Simulation summary

compound  symmetry  case  method  remark  result
indium gallium zinc oxide (InGaZnO4)  P2/m, monoclinic  N_O–Al_Zn center, cation-ordered structure, lowest-energy configuration for each charge state  r2SCAN  not checked against measurements  lowest principal value of the force dipole tensor at defect charge q = 0 (positive when it dilates the crystal) -6.2 eV; P2 (q = 0), elastic dipole tensor eigenvalue with P1 ≤ P2 ≤ P3 (positive for expansion) -5.6 eV; P1 in the 0 charge state (elastic dipole principal values ordered P1 ≥ P2 ≥ P3, positive for dilatation of the crystal) -2.4 eV
4H-SiC  P63mc  interstitial C next to interstitial H, in its lowest form at each charge  HSE06  not checked against measurements  lowest principal elastic dipole moment at charge +1 and EF = Ev (positive sign: defect expands the lattice) 11.8 eV; P2 (principal elastic dipole components ordered P1 ≤ P2 ≤ P3, positive = expansive), q = +1, EF = E_VBM 15.3 eV; highest principal component of the elastic dipole tensor, P_max (charge state +1, Fermi level at the valence band maximum, positive for expansion of the host) 30.4 eV
alpha-quartz silicon(IV) oxide  P3_221, trigonal  point defect N_O, global-minimum configuration found for each charge state  HSE06  not checked against measurements  lowest principal elastic dipole moment at charge -1 and EF = Ev (positive sign: defect expands the lattice) -1.2 eV; P2 (principal elastic dipole components ordered P1 ≤ P2 ≤ P3, positive = expansive), q = -1, EF = E_VBM 0.2 eV; highest principal component of the elastic dipole tensor, P_max (charge state -1, Fermi level at the valence band maximum, positive for expansion of the host) 3.2 eV
hafnium(IV) oxide (HfO2)  Pca2_1, orthorhombic  point defect Ti_Hf, global-minimum configuration found for each charge state  HSE06  the supercell may bias an open shell's anisotropy; not checked against measurements  lowest principal elastic dipole moment at charge -1 and EF = Ev (positive sign: defect expands the lattice) -3.0 eV; P2 (principal elastic dipole components ordered P1 ≤ P2 ≤ P3, positive = expansive), q = -1, EF = E_VBM -1.9 eV; highest principal component of the elastic dipole tensor, P_max (charge state -1, Fermi level at the valence band maximum, positive for expansion of the host) 0.4 eV
anatase (titanium(IV) oxide)  -  N_O–Mg_Ti center, global-minimum configuration found for each charge state  HSE06  the pair may not be bound; not checked against measurements  lowest principal elastic dipole moment at charge -3 and EF = Ev (positive sign: defect expands the lattice) 4.0 eV; P2 (principal elastic dipole components ordered P1 ≤ P2 ≤ P3, positive = expansive), q = -3, EF = E_VBM 15.4 eV; highest principal component of the elastic dipole tensor, P_max (charge state -3, Fermi level at the valence band maximum, positive for expansion of the host) 18.5 eV
monoclinic zirconium(IV) oxide  P2_1/c, monoclinic  point defect Os_Zr, global-minimum configuration found for each charge state  r2SCAN  the supercell may bias an open shell's anisotropy; not checked against measurements  lowest principal value of the force dipole tensor at defect charge q = 0 (positive when it dilates the crystal) -8.8 eV; P2 (q = 0), elastic dipole tensor eigenvalue with P1 ≤ P2 ≤ P3 (positive for expansion) -0.8 eV; P1 in the 0 charge state (elastic dipole principal values ordered P1 ≥ P2 ≥ P3, positive for dilatation of the crystal) 2.9 eV
gallium monoarsenide (GaAs)  -  H_i–N_As center, global-minimum configuration found for each charge state  DD-r2SCAN  -  lowest principal value of the force dipole tensor at defect charge q = 0 (positive when it dilates the crystal) -9.9 eV; P2 (q = 0), elastic dipole tensor eigenvalue with P1 ≤ P2 ≤ P3 (positive for expansion) -9.9 eV; P1 in the 0 charge state (elastic dipole principal values ordered P1 ≥ P2 ≥ P3, positive for dilatation of the crystal) 4.2 eV
ordered Hf0.5Zr0.5O2  Pc, monoclinic  V_O–C_O center, ordered alloy, lowest-energy configuration for each charge state  HSE06  not checked against measurements  lowest principal elastic dipole moment at charge +2 and EF = Ev (positive sign: defect expands the lattice) 0.8 eV; P2 (principal elastic dipole components ordered P1 ≤ P2 ≤ P3, positive = expansive), q = +2, EF = E_VBM 5.6 eV; highest principal component of the elastic dipole tensor, P_max (charge state +2, Fermi level at the valence band maximum, positive for expansion of the host) 7.3 eV
zinc-blende SiGe  F-43m  interstitial B, an ordered alloy, in the lowest form on its migration path  r2SCAN  a rival form or path lies close; not checked against measurements  lowest principal elastic dipole moment at charge +1 and EF = Ev (positive sign: defect expands the lattice) 1.4 eV; P2 (principal elastic dipole components ordered P1 ≤ P2 ≤ P3, positive = expansive), q = +1, EF = E_VBM 7.8 eV; highest principal component of the elastic dipole tensor, P_max (charge state +1, Fermi level at the valence band maximum, positive for expansion of the host) 15.5 eV
elemental silicon (Si)  -  In_Si–C_Si center, global-minimum configuration found for each charge state  HSE06  -  lowest principal elastic dipole moment at charge -1 and EF = Ev (positive sign: defect expands the lattice) -8.8 eV; P2 (principal elastic dipole components ordered P1 ≤ P2 ≤ P3, positive = expansive), q = -1, EF = E_VBM -8.8 eV; highest principal component of the elastic dipole tensor, P_max (charge state -1, Fermi level at the valence band maximum, positive for expansion of the host) -6.1 eV
θ-copper dialuminide  -  point defect Ni_Al  RPBE  not checked against measurements  lowest eigenvalue of the elastic dipole tensor (positive for lattice expansion) -6.5 eV; P2, elastic dipole tensor eigenvalue with P1 ≤ P2 ≤ P3 (positive for expansion) -4.1 eV; highest principal component of the elastic dipole tensor, P_max (positive for expansion of the host) -1.3 eV
β-Si3N4  P63/m  C on N's site next to P on Si's site, in its lowest form at each charge  r2SCAN  the pair may not be bound; not checked against measurements  lowest principal elastic dipole moment at charge -2 and EF = Ev (positive sign: defect expands the lattice) 4.5 eV; P2 (principal elastic dipole components ordered P1 ≤ P2 ≤ P3, positive = expansive), q = -2, EF = E_VBM 5.3 eV; highest principal component of the elastic dipole tensor, P_max (charge state -2, Fermi level at the valence band maximum, positive for expansion of the host) 18.5 eV
zinc-blende AlAs  F-43m  interstitial O, in the lowest form on its migration path  DD-r2SCAN  a rival form or path lies close; not checked against measurements  lowest principal value of the force dipole tensor at defect charge q = 0 (positive when it dilates the crystal) 2.4 eV; P2 (q = 0), elastic dipole tensor eigenvalue with P1 ≤ P2 ≤ P3 (positive for expansion) 2.9 eV; P1 in the 0 charge state (elastic dipole principal values ordered P1 ≥ P2 ≥ P3, positive for dilatation of the crystal) 13.6 eV
zinc-blende InP  F-43m  interstitial Cu, in the lowest form on its migration path  DD-r2SCAN  the same calculation in r2SCAN missed its lab check  lowest principal elastic dipole moment at charge +1 and EF = Ev (positive sign: defect expands the lattice) 3.4 eV; P2 (principal elastic dipole components ordered P1 ≤ P2 ≤ P3, positive = expansive), q = +1, EF = E_VBM 3.4 eV; highest principal component of the elastic dipole tensor, P_max (charge state +1, Fermi level at the valence band maximum, positive for expansion of the host) 4.6 eV
zinc monoxide (ZnO)  -  point defect Mg_i, in the lowest-lying minimum on its diffusion path  r2SCAN  a rival form or path lies close; not checked against measurements  lowest principal elastic dipole moment at charge +2 and EF = Ev (positive sign: defect expands the lattice) 8.1 eV; P2 (principal elastic dipole components ordered P1 ≤ P2 ≤ P3, positive = expansive), q = +2, EF = E_VBM 12.9 eV; highest principal component of the elastic dipole tensor, P_max (charge state +2, Fermi level at the valence band maximum, positive for expansion of the host) 12.9 eV
gallium monophosphide (GaP)  -  V_P–Si_Ga center, global-minimum configuration found for each charge state  HSE06  the pair may not be bound; not checked against measurements  lowest principal elastic dipole moment at charge +2 and EF = Ev (positive sign: defect expands the lattice) 0.9 eV; P2 (principal elastic dipole components ordered P1 ≤ P2 ≤ P3, positive = expansive), q = +2, EF = E_VBM 0.9 eV; highest principal component of the elastic dipole tensor, P_max (charge state +2, Fermi level at the valence band maximum, positive for expansion of the host) 1.8 eV
aluminium nitride (AlN)  -  H_i–H_i center, global-minimum configuration found for each charge state  HSE06  the pair may not be bound; not checked against measurements  lowest principal elastic dipole moment at charge +2 and EF = Ev (positive sign: defect expands the lattice) 3.8 eV; P2 (principal elastic dipole components ordered P1 ≤ P2 ≤ P3, positive = expansive), q = +2, EF = E_VBM 6.8 eV; highest principal component of the elastic dipole tensor, P_max (charge state +2, Fermi level at the valence band maximum, positive for expansion of the host) 23.2 eV
C54 titanium disilicide  -  point defect B_Si  r2SCAN  not checked against measurements  lowest eigenvalue of the elastic dipole tensor (positive for lattice expansion) -7.4 eV; P2, elastic dipole tensor eigenvalue with P1 ≤ P2 ≤ P3 (positive for expansion) -4.6 eV; highest principal component of the elastic dipole tensor, P_max (positive for expansion of the host) -4.2 eV
zirconium(IV) silicate (ZrSiO4)  I4_1/amd, tetragonal  point defect Mg_i, in the lowest-lying minimum on its diffusion path  r2SCAN  not checked against measurements  lowest principal elastic dipole moment at charge +2 and EF = Ev (positive sign: defect expands the lattice) 5.5 eV; P2 (principal elastic dipole components ordered P1 ≤ P2 ≤ P3, positive = expansive), q = +2, EF = E_VBM 9.9 eV; highest principal component of the elastic dipole tensor, P_max (charge state +2, Fermi level at the valence band maximum, positive for expansion of the host) 17.8 eV
molybdenum (Mo)  -  V_Mo–In_Mo center, in the lowest-lying minimum on its diffusion path  r2SCAN  the same calculation in PBEsol missed its lab check  lowest eigenvalue of the elastic dipole tensor (positive for lattice expansion) -6.9 eV; P2, elastic dipole tensor eigenvalue with P1 ≤ P2 ≤ P3 (positive for expansion) -1.5 eV; highest principal component of the elastic dipole tensor, P_max (positive for expansion of the host) -1.5 eV
metallic silver (Ag)  -  V_Ag–Ru_Ag center, in the lowest-lying minimum on its diffusion path  PBEsol  a rival form or path lies close; this method missed its lab check  lowest eigenvalue of the elastic dipole tensor (positive for lattice expansion) -6.7 eV; P2, elastic dipole tensor eigenvalue with P1 ≤ P2 ≤ P3 (positive for expansion) -6.6 eV; highest principal component of the elastic dipole tensor, P_max (positive for expansion of the host) -6.6 eV
sinoite (disilicon dinitride oxide)  -  point defect Mn_Si, global-minimum configuration found for each charge state  HSE06  the supercell may bias an open shell's anisotropy; not checked against measurements  lowest principal elastic dipole moment at charge -1 and EF = Ev (positive sign: defect expands the lattice) 4.5 eV; P2 (principal elastic dipole components ordered P1 ≤ P2 ≤ P3, positive = expansive), q = -1, EF = E_VBM 9.3 eV; highest principal component of the elastic dipole tensor, P_max (charge state -1, Fermi level at the valence band maximum, positive for expansion of the host) 14.1 eV
A-lanthanum sesquioxide  -  point defect H_i, global-minimum configuration found for each charge state  HSE06  not checked against measurements  lowest principal elastic dipole moment at charge +1 and EF = Ev (positive sign: defect expands the lattice) 1.7 eV; P2 (principal elastic dipole components ordered P1 ≤ P2 ≤ P3, positive = expansive), q = +1, EF = E_VBM 4.7 eV; highest principal component of the elastic dipole tensor, P_max (charge state +1, Fermi level at the valence band maximum, positive for expansion of the host) 8.5 eV
α-aluminum(III) oxide  R-3c, rhombohedral  point defect Zr_i, in the lowest-lying minimum on its diffusion path  r2SCAN  a rival form or path lies close; not checked against measurements  lowest principal elastic dipole moment at charge +2 and EF = Ev (positive sign: defect expands the lattice) 36.8 eV; P2 (principal elastic dipole components ordered P1 ≤ P2 ≤ P3, positive = expansive), q = +2, EF = E_VBM 36.8 eV; highest principal component of the elastic dipole tensor, P_max (charge state +2, Fermi level at the valence band maximum, positive for expansion of the host) 62.3 eV